{"formula": "Sc3Pt2Zn", "sg": "P-3m1", "xc": "r²SCAN", "C_abs/V of a small sphere in water (400–700 nm) [μm²/μm³]": 27, "C_abs/V of a small sphere in water (700–1350 nm) [μm²/μm³]": 6.5}